* ordered Hf$_{0.5}$Zr$_{0.5}$O$_2$ (Pc), tantalum–magnesium defect pair (Ta$_\text{Hf}$–Mg$_\text{Hf}$), polar orthorhombic phase, Hf and Zr in alternate (001) planes, charge 0, spin 1/2, about C1 symmetry, nucleus: Hf with 7 O at 2.02 to 2.27 Å, 2.27 Å from the atom with the most spin: DD-PBE0 on HSE06 geometries (remark: the isotropic part lacks core polarization) A$_{iso}$(¹⁷⁷Hf) -14.9 MHz, ¹⁷⁷Hf dipolar HFC A$_{dip}$ (A∥ = A$_{iso}$ + 2A_dip) -0.78 MHz
* polar orthorhombic HfO$_2$ (Pca2$_1$), zirconium–nitrogen defect pair (Zr$_\text{Hf}$–N$_\text{O}$), charge 0, spin 1/2, on the O site with 3 Hf at a mean 2.10 Å, about C1 symmetry, nucleus: Hf with 6 O at 2.04 to 2.26 Å and 1 N at 2.18 Å, 2.18 Å from the atom with the most spin: HSE06 (remark: the electron may be partly the host's own; the isotropic part lacks core polarization) A$_{iso}$(¹⁷⁷Hf) -20.9 MHz, ¹⁷⁷Hf dipolar HFC A$_{dip}$ (A∥ = A$_{iso}$ + 2A_dip) -0.45 MHz